{"formula": "Ti2GaAl", "sg": "Pmmm", "case": "neutral Al-on-Ti antisite, 32-atom cell", "xc": "PBE", "mean outward shift of the defect site's first shell of neighbours [Å]": -0.012, "largest shift of a host atom [Å]": 0.091}
{"formula": "AlGa3N2P2", "sg": "P3m1, no. 156", "case": "neutral vacant N site (next to 4 Ga), 32-atom supercell", "xc": "PBEsol", "mean outward shift of the defect site's first shell of neighbours [Å]": -0.104, "largest shift of a host atom [Å]": 0.616}
{"formula": "CsAuBr3 perovskite", "sg": "I4/mmm", "case": "neutral Cs vacancy, 30-atom cell", "xc": "PBE", "mean outward shift of the defect site's first shell of neighbours [Å]": 0.058, "largest shift of a host atom [Å]": 0.146}
{"formula": "ZrHf3N4", "sg": "Cmmm, no. 65", "case": "neutral vacant Zr site, 32-atom supercell", "xc": "PBE", "mean outward shift of the defect site's first shell of neighbours [Å]": 0.047, "largest shift of a host atom [Å]": 0.082}
{"formula": "HfTi2CN2", "sg": "I4mm, no. 107", "case": "neutral antisite Ti on the Hf sublattice, 30-atom supercell", "xc": "PBEsol", "mean outward shift of the defect site's first shell of neighbours [Å]": -0.034, "largest shift of a host atom [Å]": 0.042}
{"formula": "Sn3HfS8", "sg": "R-3m, no. 166", "case": "neutral vacant Sn site, 24-atom supercell", "xc": "r2SCAN", "mean outward shift of the defect site's first shell of neighbours [Å]": -0.186, "largest shift of a host atom [Å]": 0.822}
{"formula": "Cu", "sg": "Fm-3m", "case": "neutral Cu vacancy, 27-atom cell", "xc": "PBEsol", "mean outward shift of the defect site's first shell of neighbours [Å]": -0.024, "largest shift of a host atom [Å]": 0.024}
{"formula": "Hf5Si3", "sg": "P63/mcm, no. 193", "case": "neutral vacant Si site, 32-atom supercell", "xc": "PBE", "mean outward shift of the defect site's first shell of neighbours [Å]": 0.000, "largest shift of a host atom [Å]": 0.104}
{"formula": "VTiHf2O8", "sg": "Pm, no. 6", "case": "neutral vacant Hf site (site 2 of 2), 24-atom supercell", "xc": "PBE", "mean outward shift of the defect site's first shell of neighbours [Å]": 0.326, "largest shift of a host atom [Å]": 0.980}
{"formula": "AuRbSe", "sg": "Cmcm, no. 63", "case": "neutral vacant Rb site, +1.6% biaxial strain in the (100) plane, 24-atom supercell", "xc": "PBEsol", "mean outward shift of the defect site's first shell of neighbours [Å]": -0.052, "largest shift of a host atom [Å]": 0.462}
{"formula": "Sn2AuSb2", "sg": "P-1, no. 2", "case": "neutral antisite Au on the Sb sublattice, 30-atom supercell", "xc": "PBEsol", "remark": "doubtful: the result may have an error that comes from the set-up or the analysis", "mean outward shift of the defect site's first shell of neighbours [Å]": 0.070}
{"formula": "Co3O4", "sg": "I41/amd, no. 141", "case": "neutral vacant Co site (6-fold site), 28-atom supercell", "xc": "PBE", "remark": "doubtful: the cells may be in different spin or electronic states, so their differences needn't come from the stated change", "mean outward shift of the defect site's first shell of neighbours [Å]": 0.130, "largest shift of a host atom [Å]": 0.175}